Compound  Symmetry  System  Method  Remark  VBM depth below vacuum [eV]
BaAgBiSe<sub>3</sub>  P2<sub>1</sub>/m  (010) slab, 6.4 Å thick layer  SCAN+rVV10  -  4.76
TlSe-type InGaTe<sub>2</sub>  -  (100) slab, 16.5 Å thick layer  r2SCAN+rVV10  -  5.04
MgSnF<sub>6</sub>  R-3  (11-20) slab, 13.3 Å thick layer  DFT-PBEsol  -  9.48
SnPt3S2Se6  Pm  sheet, 2 layers  HSE06+D3  doubtful  6.19
SrS<sub>2</sub>O<sub>6</sub>  R3  isolated sheet, 3 ML  r2SCAN+D3(BJ)  doubtful  8.25
AgGaOS  P2<sub>1</sub>/c  (001) slab, 11.6 Å thick layer  DFT-r2SCAN  -  6.30
TlHfS2Cl  P21/m  (001) surface, 8.4 Å film  DFT (LDA)  -  6.26
RhSeI  P2<sub>1</sub>/m  isolated sheet, 1 monolayer  DFT (LDA)  -  5.28